First-principles data

Al1 B1 N2 (P-4m2), +1% biaxial strain in the (110) plane
functional: PET-OMAD-S (machine-learned potential)
strain energy: 2.226 meV per atom
average in-plane normal stress (+ tensile, − compressive): 4.328 GPa

Ge1 O4 Sn1 (I-4m2), -3% biaxial strain in the (100) plane
functional: PET-OMAD-S+D3(BJ) (machine-learned potential)
strain energy: 23.57 meV per atom
average in-plane normal stress (+ tensile, − compressive): -11.25 GPa